Computed values

According to RPBE, an N dangling-bond defect (two Si back bonds) near the nitrogen-incorporated SiO$_2$/Si(001) interface (1.9 Å into the amorphous SiO2 from interface 2, total charge 0, reaction: N-H → bare N + H in a nearby bond) (remark: one path at one site in one model; not checked against measurements) has a forward barrier height of 3.26 eV, an activation energy of the reverse reaction of 0.47 eV and a reaction energy, ΔE of 2.79 eV.
According to r2SCAN+rVV10, an O vacancy near the interface of Si4O5N2 on Si(001) (4.7 Å into the amorphous Si4O5N2 from interface 1, total charge 0, reaction: among the atoms of Si-Si + H2, a step that breaks H-H and forms Si-H and Si-H) (remark: one path at one site in one model; a more direct path may be much lower; may include a change elsewhere in the stack; not checked against measurements) has a forward barrier height of 1.18 eV and an activation energy of the reverse reaction of 3.76 eV.